Relaxed structures from a DFT study of atomic H adsorbed on Si-terminated PtSi(011) (axes b < a < c) precovered with 15.8 Si per nm²

They can include metastable forms and reference structures, such as a clean host or a free molecule. Learned potentials proposed many of the starting structures, and made any amorphous part.

A slab (HPt48Si73), relaxed in rev-vdW-DF2 with the first 48 atoms held:
122
Lattice="13.2958 0 0 -5.9615 11.8844 0 0 0 25" pbc="T T F"
Si 6.135 1.099 6
Si 12.101 1.52 6
Si 1.321 4.07 6
Si 7.286 4.491 6
Si -3.494 7.041 6
Si 2.472 7.462 6
Si 4.988 10.012 6
Si -2.342 10.433 6
Pt 3.877 0.831 6.859
Pt 8.06 2.352 6.859
Pt -0.938 3.802 6.859
Pt 3.245 5.323 6.859
Pt 7.544 6.773 6.859
Pt -1.569 8.294 6.859
Pt 2.729 9.744 6.859
Pt 6.912 11.265 6.859
Pt 10.164 0.376 7.21
Pt 1.167 1.826 7.21
Pt 5.35 3.347 7.21
Pt 9.648 4.797 7.21
Pt 0.535 6.318 7.21
Pt 4.834 7.768 7.21
Pt -4.279 9.289 7.21
Pt 0.019 10.739 7.21
Si 7.906 0.108 8.069
Si 10.422 2.658 8.069
Si 3.091 3.079 8.069
Si 5.607 5.629 8.069
Si -1.723 6.051 8.069
Si 0.793 8.601 8.069
Si 6.758 9.022 8.069
Si -4.021 11.572 8.069
Si 4.608 0.151 9.099
Si 7.124 2.701 9.099
Si -0.206 3.122 9.099
Si 2.31 5.672 9.099
Si 8.275 6.093 9.099
Si -2.505 8.643 9.099
Si 3.461 9.065 9.099
Si 5.977 11.615 9.099
Pt 0.567 0.984 9.958
Pt 4.866 2.433 9.958
Pt 9.049 3.955 9.958
Pt 0.051 5.405 9.958
Pt 4.234 6.926 9.958
Pt 8.533 8.376 9.958
Pt -0.58 9.897 9.958
Pt 3.719 11.347 9.958
Pt 6.956 0.448 10.281
Pt 11.147 1.954 10.297
Pt 2.112 3.393 10.28
Pt 6.35 4.932 10.298
Pt -2.691 6.364 10.29
Pt 1.522 7.901 10.302
Pt 5.812 9.365 10.349
Pt -3.305 10.865 10.296
Si 2.906 1.282 11.112
Si 8.886 1.695 11.128
Si -1.913 4.245 11.124
Si 4.073 4.645 11.057
Si 6.562 7.221 11.14
Si -0.745 7.636 11.107
Si 1.76 10.202 11.127
Si 7.742 10.617 11.18
Si -0.378 1.282 12.201
Si 0.744 4.665 12.208
Si 9.265 7.583 12.182
Si -1.552 10.236 12.186
Si 4.379 10.531 12.207
Si 5.605 1.822 12.291
Si 8.044 4.242 12.272
Si 3.323 7.221 12.269
Pt 10.616 0.895 12.998
Pt 0.961 6.899 13.045
Pt -3.875 9.851 13.041
Pt 0.415 11.513 13.038
Pt 1.556 2.57 13.068
Pt 10.074 5.489 13.116
Pt 5.299 8.527 13.226
Pt 3.579 0.469 13.271
Pt -1.174 3.415 13.306
Pt 3.156 4.933 13.258
Pt 7.314 6.37 13.322
Pt -1.713 8.002 13.304
Pt 2.473 9.329 13.32
Pt 8.021 2.012 13.368
Pt 6.808 10.99 13.448
Pt 5.956 3.832 13.837
Si 7.613 8.662 14.13
Si 0.165 9.315 14.124
Si 3.804 2.753 14.203
Si 9.896 3.249 14.236
Si -0.97 5.771 14.173
Si 4.979 6.228 14.19
Si 2.707 11.636 14.214
Si 1.308 0.446 14.353
Si -0.403 11.865 15.342
Si 11.149 0.145 15.387
Si 1.108 6.463 15.544
Si -3.473 9.448 15.537
Si 0.982 2.681 15.59
Si 5.843 9.676 15.571
Si 11.935 2.373 15.673
Si 10.139 5.492 15.688
Si 2.087 8.673 15.734
Si 2.647 4.736 15.797
Si 8.027 6.54 15.792
Si -2.734 11.637 15.762
Si 6.027 2.415 15.912
Si -1.532 8.24 15.902
Si 8.325 1.883 16.012
Si 6.364 4.915 16.122
Si 4.443 6.234 16.491
Si 3.098 11.579 16.543
Si 3.681 2.697 16.62
Si 7.85 8.754 16.649
Si 0.157 9.825 16.564
Si -1.022 6.077 16.724
Si 10.046 3.372 16.754
Si 4.17 8.561 16.856
Si 1.984 1.159 17.221
H 4.175 8.956 18.306

A slab (HPt48Si73), relaxed in rev-vdW-DF2 with the first 48 atoms held:
122
Lattice="13.2958 0 0 -5.9615 11.8844 0 0 0 25" pbc="T T F"
Si 6.135 1.099 6
Si 12.101 1.52 6
Si 1.321 4.07 6
Si 7.286 4.491 6
Si -3.494 7.041 6
Si 2.472 7.462 6
Si 4.988 10.012 6
Si -2.342 10.433 6
Pt 3.877 0.831 6.859
Pt 8.06 2.352 6.859
Pt -0.938 3.802 6.859
Pt 3.245 5.323 6.859
Pt 7.544 6.773 6.859
Pt -1.569 8.294 6.859
Pt 2.729 9.744 6.859
Pt 6.912 11.265 6.859
Pt 10.164 0.376 7.21
Pt 1.167 1.826 7.21
Pt 5.35 3.347 7.21
Pt 9.648 4.797 7.21
Pt 0.535 6.318 7.21
Pt 4.834 7.768 7.21
Pt -4.279 9.289 7.21
Pt 0.019 10.739 7.21
Si 7.906 0.108 8.069
Si 10.422 2.658 8.069
Si 3.091 3.079 8.069
Si 5.607 5.629 8.069
Si -1.723 6.051 8.069
Si 0.793 8.601 8.069
Si 6.758 9.022 8.069
Si -4.021 11.572 8.069
Si 4.608 0.151 9.099
Si 7.124 2.701 9.099
Si -0.206 3.122 9.099
Si 2.31 5.672 9.099
Si 8.275 6.093 9.099
Si -2.505 8.643 9.099
Si 3.461 9.065 9.099
Si 5.977 11.615 9.099
Pt 0.567 0.984 9.958
Pt 4.866 2.433 9.958
Pt 9.049 3.955 9.958
Pt 0.051 5.405 9.958
Pt 4.234 6.926 9.958
Pt 8.533 8.376 9.958
Pt -0.58 9.897 9.958
Pt 3.719 11.347 9.958
Pt 6.967 0.461 10.339
Pt 11.15 1.961 10.276
Pt 2.136 3.432 10.336
Pt 6.327 4.923 10.264
Pt 1.512 7.898 10.28
Pt 5.81 9.361 10.342
Pt -3.286 10.867 10.254
Pt -2.666 6.392 10.366
Si 2.902 1.29 11.074
Si -1.911 4.251 11.116
Si 6.575 7.211 11.073
Si 1.761 10.196 11.088
Si 8.887 1.715 11.203
Si 4.07 4.669 11.215
Si -0.742 7.647 11.223
Si 7.757 10.604 11.169
Si 5.579 1.642 12.206
Si 0.741 4.616 12.226
Si 3.286 7.179 12.218
Si 9.288 7.594 12.191
Si -1.464 10.218 12.223
Si 4.431 10.532 12.192
Si -0.333 1.261 12.254
Si 8.146 4.227 12.264
Pt 10.585 0.938 12.925
Pt -3.839 9.878 12.946
Pt 5.75 3.907 12.953
Pt 0.89 6.873 12.985
Pt 3.623 0.43 13.206
Pt 1.589 2.609 13.211
Pt 7.266 6.35 13.21
Pt 5.255 8.435 13.172
Pt 2.508 9.29 13.207
Pt 0.502 11.468 13.153
Pt -1.225 3.385 13.288
Pt 10.055 5.603 13.34
Pt 7.952 2.066 13.53
Pt 3.104 5.097 13.545
Pt 6.771 10.88 13.466
Pt -1.648 8.147 13.551
Si 3.857 2.745 14.063
Si -0.965 5.717 14.113
Si 7.661 8.637 14.108
Si 1.391 0.239 14.19
Si 2.821 11.636 14.166
Si 5.104 6.218 14.32
Si 0.353 9.287 14.324
Si 9.889 3.298 14.363
Si 11.402 0.215 15.242
Si 6.595 3.155 15.426
Si -2.938 9.437 15.45
Si 1.77 6.206 15.463
Si -1.1 2.388 15.637
Si 9.328 6.271 15.611
Si 2.472 8.491 15.642
Si 1.246 2.031 15.705
Si 7.166 5.406 15.675
Si 4.828 8.485 15.694
Si 0.186 11.614 15.682
Si -2.191 11.688 15.678
Si 6.563 10.068 16.063
Si 7.942 1.354 16.155
Si 3.621 5.018 16.228
Si -1.089 8.176 16.199
Si 4.376 2.786 16.309
Si -0.456 5.912 16.361
Si 8.46 8.458 16.429
Si 3.462 11.348 16.437
Si 10.162 2.959 16.757
Si 5.391 6.473 16.831
Si 0.727 9.582 16.811
Si -2.538 5.191 17.22
Si 2.886 1.262 17.362
H -2.782 5.723 18.605

A slab (HPt48Si73), relaxed in rev-vdW-DF2 with the first 48 atoms held:
122
Lattice="13.2958 0 0 -5.9615 11.8844 0 0 0 25" pbc="T T F"
Si 6.135 1.099 6
Si 12.101 1.52 6
Si 1.321 4.07 6
Si 7.286 4.491 6
Si -3.494 7.041 6
Si 2.472 7.462 6
Si 4.988 10.012 6
Si -2.342 10.433 6
Pt 3.877 0.831 6.859
Pt 8.06 2.352 6.859
Pt -0.938 3.802 6.859
Pt 3.245 5.323 6.859
Pt 7.544 6.773 6.859
Pt -1.569 8.294 6.859
Pt 2.729 9.744 6.859
Pt 6.912 11.265 6.859
Pt 10.164 0.376 7.21
Pt 1.167 1.826 7.21
Pt 5.35 3.347 7.21
Pt 9.648 4.797 7.21
Pt 0.535 6.318 7.21
Pt 4.834 7.768 7.21
Pt -4.279 9.289 7.21
Pt 0.019 10.739 7.21
Si 7.906 0.108 8.069
Si 10.422 2.658 8.069
Si 3.091 3.079 8.069
Si 5.607 5.629 8.069
Si -1.723 6.051 8.069
Si 0.793 8.601 8.069
Si 6.758 9.022 8.069
Si -4.021 11.572 8.069
Si 4.608 0.151 9.099
Si 7.124 2.701 9.099
Si -0.206 3.122 9.099
Si 2.31 5.672 9.099
Si 8.275 6.093 9.099
Si -2.505 8.643 9.099
Si 3.461 9.065 9.099
Si 5.977 11.615 9.099
Pt 0.567 0.984 9.958
Pt 4.866 2.433 9.958
Pt 9.049 3.955 9.958
Pt 0.051 5.405 9.958
Pt 4.234 6.926 9.958
Pt 8.533 8.376 9.958
Pt -0.58 9.897 9.958
Pt 3.719 11.347 9.958
Pt 6.949 0.429 10.323
Pt 11.156 1.957 10.285
Pt 2.107 3.395 10.281
Pt 6.353 4.932 10.314
Pt -2.698 6.357 10.278
Pt 1.519 7.89 10.299
Pt -3.316 10.868 10.288
Pt 5.827 9.367 10.372
Si 2.907 1.283 11.095
Si 8.896 1.696 11.113
Si -1.914 4.248 11.128
Si 4.078 4.645 11.053
Si -0.749 7.63 11.058
Si 1.771 10.19 11.135
Si 6.581 7.216 11.168
Si 7.732 10.64 11.246
Si -0.357 1.271 12.226
Si 0.758 4.68 12.207
Si 3.3 7.212 12.214
Si 9.239 7.615 12.192
Si -1.54 10.245 12.193
Si 4.437 10.567 12.217
Si 5.611 1.781 12.269
Si 8.052 4.305 12.256
Pt 10.635 0.953 13.002
Pt -3.87 9.895 13.018
Pt 1.571 2.584 13.079
Pt 10.048 5.493 13.13
Pt 1.014 6.928 13.075
Pt -1.739 7.947 13.192
Pt 5.219 8.457 13.165
Pt 0.407 11.508 13.182
Pt 3.593 0.497 13.256
Pt 8.012 2.05 13.33
Pt -1.146 3.442 13.3
Pt 3.174 4.958 13.261
Pt 2.475 9.384 13.344
Pt 7.329 6.469 13.415
Pt 6.782 10.993 13.646
Pt 5.955 3.86 13.658
Si 0.165 9.214 14.075
Si 2.737 11.702 14.118
Si 3.822 2.763 14.19
Si 9.922 3.274 14.221
Si -0.939 5.798 14.187
Si 4.972 6.184 14.234
Si 7.629 8.766 14.237
Si 1.376 0.481 14.389
Si 11.377 0.279 15.424
Si 5.74 0.116 15.484
Si -3.3 9.557 15.469
Si 1.101 2.816 15.601
Si 1.121 6.545 15.622
Si 4.444 8.443 15.581
Si -1.254 2.536 15.696
Si 10.301 5.625 15.709
Si 6.072 2.57 15.827
Si 2.755 4.883 15.778
Si 8.187 6.647 15.807
Si -1.286 8.489 15.806
Si 2.101 8.733 15.814
Si -2.563 11.743 15.783
Si 6.454 5.065 15.95
Si 8.395 2.205 15.995
Si 6.2 9.994 16.057
Si 9.193 0.048 16.41
Si 3.762 2.839 16.614
Si 4.562 6.326 16.668
Si 10.186 3.544 16.812
Si -0.961 6.367 16.798
Si 8.161 8.803 16.782
Si 1.308 10.682 16.883
Si 2.088 1.249 17.213
H 0.923 10.484 18.321

A slab (HPt48Si73), relaxed in rev-vdW-DF2 with the first 48 atoms held:
122
Lattice="13.2958 0 0 -5.9615 11.8844 0 0 0 25" pbc="T T F"
Si 6.135 1.099 6
Si 12.101 1.52 6
Si 1.321 4.07 6
Si 7.286 4.491 6
Si -3.494 7.041 6
Si 2.472 7.462 6
Si 4.988 10.012 6
Si -2.342 10.433 6
Pt 3.877 0.831 6.859
Pt 8.06 2.352 6.859
Pt -0.938 3.802 6.859
Pt 3.245 5.323 6.859
Pt 7.544 6.773 6.859
Pt -1.569 8.294 6.859
Pt 2.729 9.744 6.859
Pt 6.912 11.265 6.859
Pt 10.164 0.376 7.21
Pt 1.167 1.826 7.21
Pt 5.35 3.347 7.21
Pt 9.648 4.797 7.21
Pt 0.535 6.318 7.21
Pt 4.834 7.768 7.21
Pt -4.279 9.289 7.21
Pt 0.019 10.739 7.21
Si 7.906 0.108 8.069
Si 10.422 2.658 8.069
Si 3.091 3.079 8.069
Si 5.607 5.629 8.069
Si -1.723 6.051 8.069
Si 0.793 8.601 8.069
Si 6.758 9.022 8.069
Si -4.021 11.572 8.069
Si 4.608 0.151 9.099
Si 7.124 2.701 9.099
Si -0.206 3.122 9.099
Si 2.31 5.672 9.099
Si 8.275 6.093 9.099
Si -2.505 8.643 9.099
Si 3.461 9.065 9.099
Si 5.977 11.615 9.099
Pt 0.567 0.984 9.958
Pt 4.866 2.433 9.958
Pt 9.049 3.955 9.958
Pt 0.051 5.405 9.958
Pt 4.234 6.926 9.958
Pt 8.533 8.376 9.958
Pt -0.58 9.897 9.958
Pt 3.719 11.347 9.958
Pt 6.963 0.461 10.318
Pt 11.154 1.959 10.278
Pt 2.135 3.426 10.324
Pt 6.337 4.931 10.257
Pt 1.511 7.907 10.282
Pt -3.294 10.872 10.26
Pt -2.666 6.386 10.361
Pt 5.816 9.366 10.362
Si 2.894 1.29 11.066
Si -1.901 4.247 11.126
Si 6.588 7.213 11.099
Si 1.754 10.204 11.102
Si 8.891 1.711 11.195
Si 4.075 4.672 11.19
Si -0.755 7.661 11.219
Si 7.746 10.611 11.219
Si 5.565 1.658 12.195
Si 0.745 4.587 12.195
Si 3.277 7.198 12.207
Si 9.289 7.549 12.222
Si -1.489 10.197 12.218
Si 4.397 10.53 12.206
Si -0.334 1.213 12.268
Si 8.156 4.253 12.269
Pt 10.59 0.911 12.933
Pt 5.735 3.916 12.937
Pt 0.91 6.85 12.927
Pt -3.865 9.843 12.936
Pt 0.481 11.507 13.101
Pt 3.596 0.411 13.182
Pt 1.607 2.57 13.169
Pt 5.226 8.45 13.172
Pt 2.457 9.311 13.241
Pt -1.161 3.369 13.289
Pt 10.105 5.559 13.324
Pt 7.272 6.325 13.271
Pt 7.947 2.115 13.493
Pt 3.091 5.065 13.487
Pt -1.626 8.117 13.564
Pt 6.761 10.875 13.584
Si 3.868 2.728 14.044
Si 7.626 8.597 14.083
Si -0.892 5.736 14.173
Si 2.732 11.676 14.17
Si 1.394 0.245 14.276
Si 9.942 3.24 14.309
Si 5.037 6.229 14.276
Si 0.281 9.386 14.364
Si 11.27 0.247 15.339
Si 1.559 6.174 15.364
Si -2.949 9.378 15.434
Si 6.594 3.098 15.511
Si -1.109 2.393 15.637
Si 7.053 5.419 15.623
Si -2.244 11.609 15.633
Si 1.243 2.146 15.692
Si 2.302 8.441 15.651
Si 4.665 8.438 15.67
Si 0.151 11.689 15.655
Si 10.399 5.461 15.839
Si 3.382 4.898 16.123
Si 6.319 10.104 16.08
Si 8.459 1.865 16.179
Si -1.147 8.06 16.188
Si 4.34 2.724 16.311
Si 8.294 8.75 16.345
Si 3.204 11.499 16.472
Si -0.554 5.779 16.639
Si 5.137 6.37 16.747
Si 10.31 3.291 16.8
Si 0.596 9.593 16.814
Si 8.625 6.53 16.965
Si 2.823 1.183 17.308
H 8.588 6.186 18.424

A slab (HPt48Si73), relaxed in rev-vdW-DF2 with the first 48 atoms held:
122
Lattice="13.2958 0 0 -5.9615 11.8844 0 0 0 25" pbc="T T F"
Si 6.135 1.099 6
Si 12.101 1.52 6
Si 1.321 4.07 6
Si 7.286 4.491 6
Si -3.494 7.041 6
Si 2.472 7.462 6
Si 4.988 10.012 6
Si -2.342 10.433 6
Pt 3.877 0.831 6.859
Pt 8.06 2.352 6.859
Pt -0.938 3.802 6.859
Pt 3.245 5.323 6.859
Pt 7.544 6.773 6.859
Pt -1.569 8.294 6.859
Pt 2.729 9.744 6.859
Pt 6.912 11.265 6.859
Pt 10.164 0.376 7.21
Pt 1.167 1.826 7.21
Pt 5.35 3.347 7.21
Pt 9.648 4.797 7.21
Pt 0.535 6.318 7.21
Pt 4.834 7.768 7.21
Pt -4.279 9.289 7.21
Pt 0.019 10.739 7.21
Si 7.906 0.108 8.069
Si 10.422 2.658 8.069
Si 3.091 3.079 8.069
Si 5.607 5.629 8.069
Si -1.723 6.051 8.069
Si 0.793 8.601 8.069
Si 6.758 9.022 8.069
Si -4.021 11.572 8.069
Si 4.608 0.151 9.099
Si 7.124 2.701 9.099
Si -0.206 3.122 9.099
Si 2.31 5.672 9.099
Si 8.275 6.093 9.099
Si -2.505 8.643 9.099
Si 3.461 9.065 9.099
Si 5.977 11.615 9.099
Pt 0.567 0.984 9.958
Pt 4.866 2.433 9.958
Pt 9.049 3.955 9.958
Pt 0.051 5.405 9.958
Pt 4.234 6.926 9.958
Pt 8.533 8.376 9.958
Pt -0.58 9.897 9.958
Pt 3.719 11.347 9.958
Pt 6.953 0.437 10.285
Pt 11.142 1.949 10.318
Pt 2.107 3.396 10.252
Pt 6.347 4.926 10.311
Pt -2.706 6.363 10.278
Pt 1.52 7.915 10.344
Pt 5.817 9.367 10.279
Pt -3.294 10.879 10.308
Si 4.07 4.641 11.046
Si 2.892 1.29 11.141
Si 8.883 1.687 11.12
Si -1.929 4.251 11.104
Si 6.594 7.209 11.124
Si -0.75 7.638 11.078
Si 1.787 10.205 11.198
Si 7.743 10.619 11.168
Si -0.411 1.246 12.178
Si 0.759 4.782 12.229
Si 3.234 7.223 12.188
Si 9.271 7.587 12.207
Si -1.536 10.228 12.208
Si 5.559 1.769 12.29
Si 8.012 4.23 12.259
Si 4.455 10.651 12.273
Pt 5.255 8.378 12.948
Pt 1.484 2.57 12.972
Pt -3.85 9.857 13.029
Pt 0.424 11.468 13.043
Pt 10.048 5.463 13.136
Pt 10.695 1.08 13.188
Pt 3.09 4.965 13.223
Pt 1.02 7.02 13.231
Pt 3.527 0.476 13.339
Pt 7.962 1.986 13.348
Pt -1.133 3.575 13.267
Pt -1.713 7.968 13.253
Pt 7.338 6.368 13.363
Pt 6.742 10.888 13.43
Pt 2.589 9.415 13.456
Pt 5.885 3.798 13.751
Si 4.955 6.173 14.139
Si 7.58 8.709 14.119
Si 3.673 2.784 14.17
Si 9.833 3.232 14.206
Si -0.972 5.832 14.233
Si 0.225 9.269 14.19
Si 2.814 11.736 14.24
Si 1.133 0.481 14.351
Si 5.306 0.124 15.23
Si 4.22 8.578 15.289
Si 0.499 2.653 15.371
Si 11.565 1.869 15.497
Si -3.596 9.553 15.562
Si 2.734 5.058 15.744
Si 10.092 5.443 15.719
Si 5.983 10.104 15.702
Si 8.018 6.564 15.813
Si 1.05 6.703 15.75
Si -1.673 8.288 15.793
Si -2.994 11.77 15.848
Si 5.773 2.496 15.898
Si 6.267 5.051 15.975
Si 8.054 1.946 16.059
Si 2.013 9.194 16.189
Si 4.453 6.536 16.533
Si -0.2 10.017 16.539
Si 3.489 2.938 16.566
Si 7.766 8.759 16.649
Si 2.796 11.606 16.606
Si 9.94 3.276 16.675
Si -1.117 6.188 16.745
Si 11.073 0.047 16.901
Si 1.752 1.485 17.165
H 11.559 0.27 18.307
